Simulation summary

1. HfO2:Gd (6.25 cat%) in the monoclinic P21/c phase with compensating V_O on 1.56% of sites, coherent with the (001) plane of the polar phase at -1% biaxial strain, in its own most stable orientation, one SQS supercell (Hf30Gd2O63): DFT (PBEsol) (remark: not checked against measurements) tr(ε^S)/3 (static, relative) 17.5, clamped static out-of-plane κ for the long axis along the film normal and the 2-fold axis in the film plane 15.2, ε∞ (mean) 4.91, smallest eigenvalue of the static εr tensor at zero strain change 14.9, intermediate principal static dielectric constant (strain-clamped) 18.5, largest principal static dielectric constant at fixed strain 19.2
2. La/P co-substituted Pca2₁ Hf0.5Zr0.5O2 (La on 6.25% of cation sites, P on 6.25% of cation sites), zero external stress, random alloy modelled by one Hf14Zr14La2P2O64 SQS: r2SCAN meta-GGA (remark: the polar phase is strongly distorted; a more distorted form of the stress-free polar phase is lower; linear only in small fields) tr(ε^S)/3 (static, relative) 35.7, clamped static relative permittivity along a (long axis) 21.6, static dielectric tensor component ε22 at constant strain 32.6, εcc(0) at fixed strain, c being the polar axis 52.9
3. polar orthorhombic (Pca21) HfO2 with Y on 6.25% of the cation sites and compensating vacancies on 1.56% of the O sites, (001)-oriented film at -2% biaxial strain, single Hf30Y2O63 special quasirandom structure: DFT (PBEsol) (remark: not checked against measurements) tr(ε^S)/3 (static, relative) 20.9, static dielectric constant perpendicular to the film plane at constant strain 22.4, ε∞ (mean) 5.08, clamped static relative permittivity along a (long axis) 18.5, static dielectric tensor component ε22 at constant strain 22.0, εcc(0) at fixed strain, c being the polar axis 22.4
4. polar orthorhombic (Pca21) ZrO2 with Ni on 6.25% of the cation sites and compensating vacancies on 3.12% of the O sites, zero external stress, random alloy modelled by one Zr30Ni2O62 SQS: HSE06 hybrid DFT tr(ε^S)/3 (static, relative) 25.7, clamped static relative permittivity along a (long axis) 20.5, static dielectric tensor component ε22 at constant strain 25.7, εcc(0) at fixed strain, c being the polar axis 31.1
5. HfO2:Al,F (P21/c monoclinic) with 12.5% cation-site Al and 6.25% anion-site F, zero external stress, random alloy modelled by one Hf28Al4O60F4 SQS: r2SCAN meta-GGA tr(ε^S)/3 (static, relative) 17.2, smallest eigenvalue of the static εr tensor at zero strain change 14.4, intermediate principal static dielectric constant (strain-clamped) 17.8, largest principal static dielectric constant at fixed strain 19.4
6. Hf0.5Zr0.5O2:Ti (6.25 cat%) in the monoclinic P21/c phase, coherent with the (111) plane of the polar phase at 0% biaxial strain, in its own most stable orientation, one SQS supercell (Hf15Zr15Ti2O64): r2SCAN meta-GGA (remark: not checked against measurements; the monoclinic phase is strongly distorted) tr(ε^S)/3 (static, relative) 27.0, εr,⊥ (static, clamped), long axis ~55° and twofold axis ~55° to the film's normal, normal within its acute angle 22.4, ε∞ (mean) 4.78, smallest eigenvalue of the static εr tensor at zero strain change 17.1, intermediate principal static dielectric constant (strain-clamped) 25.8, largest principal static dielectric constant at fixed strain 38.0
7. polar orthorhombic (Pca21) Hf0.5Zr0.5O2 with Sm on 6.25% of the cation sites and compensating vacancies on 1.56% of the O sites, zero external stress, random alloy modelled by one Hf15Zr15Sm2O63 SQS: DFT (PBEsol) tr(ε^S)/3 (static, relative) 24.6, clamped static relative permittivity along a (long axis) 21.3, static dielectric tensor component ε22 at constant strain 26.3, εcc(0) at fixed strain, c being the polar axis 26.0
8. tetragonal P42/nmc Hf0.5Zr0.5O2 with Be substituting 3.12% of the cation sites and charge-compensating vacancies on 1.56% of the O sites, coherent with the (111) plane of the polar phase at +2% biaxial strain, in its own most stable orientation, one SQS supercell (Zr16Hf15BeO63): DFT-LDA (remark: the same calculation in r2SCAN+rVV10 missed its lab check; the tetragonal cell is distorted, and is tetragonal only on average) tr(ε^S)/3 (static, relative) 27.5, strain-clamped static relative permittivity normal to the film, c axis at about 55° to the normal 24.6, smallest eigenvalue of the static εr tensor at zero strain change 21.7, intermediate principal static dielectric constant (strain-clamped) 28.3, largest principal static dielectric constant at fixed strain 32.5